Computed values

When an O atom (bonded to 1 Ga and 2 Zn at 1.82 to 1.91 Å) in amorphous InGaZnO₄ with a low mass density of 4.75 g cm⁻³ (defect-free, quenched sample 8) is calculated with DFT (r2SCAN) (remark: such values missed their lab check; a learned potential made the glass), the electric quadrupole coupling constant C_Q of the O-17 nucleus is 4.62 MHz and the EFG asymmetry parameter η is 0.83. We ran RPBE-D3//r²SCAN+rVV10 on CH2F2 adsorbed on α-cristobalite SiO2(101) with 4.9 single silanols per nm² (coverage 0.61 per nm², intact) (remark: the same calculation in r2SCAN+rVV10 missed its lab check) and found that its E_ads (negative for stable adsorption) is -0.26 eV. When the band of the antisymmetric C-F stretch of CF bonded to C and two F (mixed with the skeletal bend at C bonded to C and three F; the lower in wavenumber of 2 such; one mode per cell) at the reacting site after the step OH* + CF3COOH → O2CCF3* + H2O on HfO₂(1̄11) (monoclinic, hydroxylated, terminal OH 2.3/nm², bridging OH 2.3/nm²) (1.3 nm² cell) is calculated with DFT (PBEsol) (remark: the product may have lower forms), the mean length of the bonds involved in the stretch is 1.351 angstrom. We ran ωB97M-V//ωB97X-D3(BJ) on the protolytic elimination of HI from MoO₂I₂ + N₂H₄ to form MoO₂(NH₂NH)I in the gas phase (remark: this method missed its lab check on transition metals' reaction enthalpies) and found that its 298 K reaction enthalpy is 7.7 kJ/mol, its Gibbs free energy of the products relative to the reactants at 100 °C and 1 bar is 12.4 kJ/mol, its Gibbs free energy of the products relative to the reactants at 200 °C and 1 bar is 13.5 kJ/mol, its Gibbs free energy of the products relative to the reactants at 300 °C and 1 bar is 14.4 kJ/mol and its Gibbs free energy of the products relative to the reactants at 400 °C and 1 bar is 15.1 kJ/mol. We ran hybrid DFT (HSE06) on lanthanum incorporated on the hafnium sublattice (LaHf) in ordered Hf₀.₅Zr₀.₅O₂ (space group Pc) (polar orthorhombic phase, Hf and Zr in alternate (001) planes, charge +2, spin 3/2, about C1 symmetry, nucleus: Zr with 7 O at 2.03 to 2.28 Å, 7.65 Å from the atom with the most spin) (remark: a lower, rearranged state exists; the defect's images may have set the spin's place; the isotropic part lacks core polarization) and found that its ⁹¹Zr anisotropic hyperfine coupling constant b (A∥ = a + 2b) is -1.84 MHz. We ran harmonic transition-state theory on rev-vdW-DF2 on Co(CO)₃(NO)(ads) → Co(CO)₃(ads) + NO(ads) on Co(0001) (remark: this method missed its lab check on barriers; a ligand is bound by another atom than usual; it probably has a faster way to split) and found that its log10 of the forward rate coefficient in s⁻¹ at 200 °C is 10.6, its log10 of the forward rate coefficient in s⁻¹ at 300 °C is 11.1, its log10 of the forward rate coefficient in s⁻¹ at 400 °C is 11.4 and its log10 of the reverse rate constant in s⁻¹ at 300 °C, per site at unit coverages is 8.1. We ran r²SCAN on HSE06 geometries on germanium incorporated on the gallium sublattice next to a gallium-site vacancy (GeGa–VGa) in monoclinic Ga₂O₃ (charge -1, spin 1/2, on the Ga site with 4 O at a mean 1.84 Å and the Ga site with 4 O at a mean 1.84 Å, about Cs symmetry, nucleus: O with 3 Ga at 1.84 to 1.96 Å, 2.47 Å from the atom with the most spin) (remark: this charge is never the stable one) and found that its oxygen-17 quadrupole coupling constant (QCC) is 5.60 MHz and its Voronoi spin population of the atom is 0.053 electrons. We ran DFT (r2SCAN) on platinum in an interstitial position (Ptᵢ) in CoSi₂ (space group Fm3̄m) and found that its relaxation volume V_rel calculated with a supercell of 192 lattice sites is 12.1 Å^3, its shortest defect–Si distance is 2.50 angstrom and its Bader charge of the Pt defect atom is -1.20 e. When Si–Si bond scission by OH⁻ in water for the silicon model cluster Si(SiH₃)F₂–SiH₃ (3 further explicit waters, etchant at 1 mol/L, associative path) is calculated with ωB97M-V/C-PCM//B3LYP-D4 (remark: this method missed its lab check), the free energy of the product complex with respect to the isolated reactants at 25 °C is -178.3 kJ/mol. We ran r²SCAN+rVV10 on wurtzite Al0.83Sc0.17N with O on 6.25% of the anion sites and compensating vacancies on 2.08% of the cation sites (stress-free, one quasi-random Al39Sc8N45O3 cell) and found that its average Born effective charge of O perpendicular to the c axis is -2.30 e and its average Born effective charge of O along the c axis is -2.14 e. When the aqueous Al(OH)₂(H₂O)-SbH₂ + OH⁻ reaction (Al–Sb cleavage, AlSb cluster model) (3 further explicit waters, etchant at 1 mol/L, hydrolysis) is calculated with LC-ωPBE-D3(BJ)/SMD//B3LYP-D4 (remark: this method missed its lab check; the change with temperature is unreliable; the metal has fewer neighbors than in many solids, so may react far more easily than its film; the metal may hold too few waters; ωB97M-V's barriers on metals are below measured ones), the log10 of the Eyring rate constant per bond (s⁻¹) at 80 °C and 1 M etchant is 11.3. When K₃Au₅Pb (space group Imma) (r2SCAN structure, axes a < c < b) is calculated with r²SCAN + SOC, the G/A (ballistic) across (111) is 0.172 ×10¹⁵ S/m². We ran DFT (r2SCAN) on the H-decorated Σ9 (221)[11̄0] symmetric tilt grain boundary in bcc Mo (interstitial, 3.36 solute atoms per nm²) and found that its d_min(H-Mo) is 1.92 angstrom, its q_Bader(H solute) is -0.49 e and its normal expansion relative to the clean grain boundary is 0.07 angstrom. When the gas-phase reaction Al(iPr-amd)3 → Al(iPr-amd)2 + iPr-amd (iPr-amd: N,N'-diisopropylacetamidinato) is calculated with ωB97M(2)//PBE0-D3(BJ) (remark: not checked against measurements), the BDE at 298 K is 485.2 kJ/mol. When O vacancy near the amorphous Al₂O₃/amorphous InGaZn₄O₇ interface (2.6 Å into the amorphous InGaZn4O7 from interface 2, total charge 0, reaction: the O vacancy + H2 → 2 H on its cations) is calculated with hybrid DFT (HSE06) (remark: one path at one site in one model; not checked against measurements), the reverse activation energy is 1.31 eV. When the reaction Sn* + 4 F* + 2 Ga(NMe2)3(g) → Sn vacancy + SnF2(NMe2)2(g) + 2 GaF(NMe2)2(g) at a top Sn atom (originally bonded to 6 F) on (001) surface of SnF₄ (1.65 nm² cell) is calculated with r²SCAN+rVV10 (remark: this method missed its lab check on which materials etch), the overall reaction energy, normalized per atom removed is 3.94 eV. When solid C17H45GeN3Si4 (SMILES CC(C)(C)C1=[N+]([Si](C)(C)C)[Ge-]([N]([Si](C)(C)C)[Si](C)(C)C)[N]1[Si](C)(C)C) (molecular crystal, space group P21/c, 4 formula units per primitive cell) is calculated with rev-vdW-DF2, the mean distance between bonded germanium and nitrogen atoms is 2.024 angstrom, the mean distance between bonded silicon and nitrogen atoms is 1.756 angstrom, the mean distance between bonded silicon and carbon atoms is 1.885 angstrom, the shortest intermolecular Ge···H distance is 2.99 angstrom, the closest approach of hydrogen atoms in different molecules is 2.21 angstrom and the shortest intermolecular C···H distance is 2.85 angstrom. We ran r²SCAN+rVV10//rev-vdW-DF2 on the sublimation 1/2 In2(C7H8NO)2(Me)4(s) → InC9H14NO(g) (C7H8NO has SMILES CC([O-])c1ccccn1) (molecular crystal, space group P2/c, 2 formula units per primitive cell, hypothetical packing copied from the Ga analogue) (remark: the same calculation in rev-vdW-DF2 missed its lab check on differences between like compounds) and found that its static sublimation energy without vibrational contributions is 157.9 kJ/mol and its enthalpy of sublimation at 298 K, estimated as the static sublimation energy minus 2RT is 152.9 kJ/mol. We ran TASK on r²SCAN geometries on ZnO (hexagonal, P63mc) with 6.25% Ga occupancy on the Zn site (2.6×10²¹ cm⁻³) (periodic array of neutral dopants, at the undoped r2SCAN lattice, no spin-orbit coupling) (remark: the same calculation in HSE06 missed its lab check) and found that its theoretical doping-induced change in the separation of the host-like conduction and valence band edges is -0.273 eV. We ran transition-state theory on HSE06-D3(BJ)//r²SCAN+rVV10 on the reaction [C5H7O2]* + Hf(NMe2)4 → NMe2* + [C5H7O2]Hf(NMe2)3* (Hf(NMe2)4 = tetrakis(dimethylamido)hafnium) at a full inhibitor layer of acetylacetone (enol) (bound by Hacac + OH* → C5H7O2* + H2O; 3.1 per nm²) on amorphous Ta₂O₅ with 4.7×10¹⁴ OH/cm² (1.27 nm² cell, gas at 10 Pa) (remark: not checked against measurements; an unconfirmed saddle; one patch of a glass that a learned potential made; the slab has a lower form; with estimated vibrations) and found that its log10 of the surface reaction rate constant relative to the adsorbed state, k in s⁻¹, T = 250 °C is -10.9. When Cr on La's site in hexagonal La2O3 (space group P-3m1) is calculated with G₀W₀@r²SCAN + r²SCAN relaxation energies (remark: less sure for a partly filled d or f shell; r2SCAN misplaces the host's 4f levels; the host's gap may be too narrow; not converged with the cell's size; not checked against measurements), the E(3+/2+) - E_VBM is 1.22 eV. We ran r²SCAN+rVV10 on the reaction Hf-O + H2O → Hf-OH + H-O of one molecule with one Hf-O bond in amorphous Hf2Si2O5N2 (at one 1.89 Å bond picked as typical, with the attacked Hf bonded to 3 O and 2 N, and the leaving O to 1 Si and 1 Hf at an angle of 157° to the bond, with the molecule beside it, before it reacts) (remark: a learned potential made the glass) and found that its Bader charge on the attacked Hf atom is 2.57 e, its q_Bader(leaving O) is -1.45 e, its QTAIM charge of the molecule's O atom is -1.26 e and its AIM charge on the hydrogen atom being transferred is 0.64 e. We ran transition-state theory on optB88-vdW//r²SCAN+rVV10 on tetrakis(dimethylamido)hafnium adsorbed on a full inhibitor layer of trimethoxy(propyl)silane (bound by Si(nPr)(OMe)3 → SiC6H15O3* + ½ H2; 1.9 per nm²), less one molecule per cell, on bare Ru(0001) (1.57 nm² cell) (remark: not checked against measurements; with estimated vibrations) and found that its Arrhenius desorption activation energy of the intact molecule at 250 °C is 1.70 eV, its lg(k_des/s⁻¹), molecular desorption, T = 150 °C is 3.3, its lg(k_des/s⁻¹), molecular desorption, T = 250 °C is 7.2 and its lg(k_des/s⁻¹), molecular desorption, T = 350 °C is 9.8. When the reaction AlH(CH3)2Cl* + ScCl2* → AlH(CH3)Cl* + Sc(CH3)Cl2* on Al/Sc-terminated Al3Sc(111) is calculated with RPBE//rev-vdW-DF2 (remark: this method puts whole depositions too far uphill), the ΔE of reaction with adsorbates at infinite separation is 0.03 eV. When gaseous Sb(NMe2)2 (name: bis(dimethylamido)antimony) is calculated with ωB97X-D3(BJ), the center-to-ligand Sb-N separation is 2.011 angstrom and the nitrogen–antimony–nitrogen angle is 93 °. We ran scalar-relativistic Hartree-Fock on a single gas-phase pair of neutral K and Te atoms (lowest electronic state found, relative to the separate atoms) (remark: not checked against measurements) and found that its two-body interaction energy at 0.25 Å separation is 10217.4 eV, its two-body interaction energy at 0.3 Å separation is 6729.6 eV, its two-body interaction energy at 0.35 Å separation is 4543.2 eV, its two-body interaction energy at 0.4 Å separation is 3197.8 eV, its two-body interaction energy at 0.45 Å separation is 2332.0 eV and its two-body interaction energy at 0.5 Å separation is 1753.7 eV. When gaseous Nb(N(CH3)2)5 (10 Pa in 100 Pa of N2) is calculated with unimolecular rate theory on ωB97M(2)//PBE0-D3(BJ) (remark: the same calculation in ωB97M-V missed its lab check on main-group rates), the log10 of an upper bound on the total one-step unimolecular decomposition rate in s⁻¹ at 100 °C is -5.1, the log10 of an upper bound on the total one-step unimolecular decomposition rate in s⁻¹ at 200 °C is -1.1, the log10 of an upper bound on the total one-step unimolecular decomposition rate in s⁻¹ at 300 °C is 1.4, the log10 of an upper bound on the total one-step unimolecular decomposition rate in s⁻¹ at 400 °C is 3.3 and the lower bound on decomposition temperature T_dec, defined by a total one-step unimolecular rate of 0.01 s⁻¹ is 175 °C. When the recoil ejection of SiF from the surface of initially bare Si(100), with buckled dimers (p(2×2)), then modified (added F: 3.4 per nm²) (kick along the outward normal to the group SiF as a whole, which has 3 Si-Si bonds to the surface and whose Si lies 1.52 Å below the highest atom, 1.18 nm² cell at 0 K, one trajectory after a recoil of 8.549 eV) is calculated with r²SCAN molecular dynamics, the maximum atomic displacement in the slab as the SiF clears the surface is 1.53 angstrom. When the aqueous equilibrium [WF6(OH)]⁻ + HF ⇌ [WF7]⁻ + H2O is calculated with PBE0-D3(BJ)/SMD//B3LYP-D4 with no outer waters (remark: not checked against measurements, and ωB97M-V/SMD's mean absolute error on binding constants is 8.1 log units), the base-10 logarithm of the equilibrium constant at 25 °C is 1.9. When Ge randomly substituted for Si in CoSi (space group P2₁3) (3.1 per 100 lattice sites, or 6% of the Si sites) is calculated with DFT (PBEsol), the d_min(Ge–Ge) is 2.75 angstrom, the d_min(Ge–Si) is 2.72 angstrom, the d_min(Ge–Co) is 2.32 angstrom, the d_min(Si–Si) is 2.69 angstrom, the d_min(Si–Co) is 2.26 angstrom and the d_min(Co–Co) is 2.64 angstrom. We ran DLPNO-CCSD(T)/CBS//B3LYP-D4 plus ωB97M-V/SMD solvation on the reaction CH₃C(O)OOH + SiHF₂(SiH₃) → CH₃COOH + SiF₂(OH)(SiH₃) in aqueous solution (undissociated molecules at 1 mol/L in pure water, no explicit solvent) (remark: checked against only a few measurements) and found that its free energy of reaction ΔGr (T = 25 °C) is -467.3 kJ/mol. We ran DLPNO-CCSD(T)/CBS//B3LYP-D4 plus ωB97M-V/SMD solvation on the reaction H₂O + GeCl₃(OGeH₃) → GeH₃(OH) + GeCl₃(OH) in aqueous solution (undissociated molecules at 1 mol/L in pure water, no explicit solvent) (remark: checked against only a few measurements) and found that its free energy of reaction ΔGr (T = 25 °C) is 6.4 kJ/mol.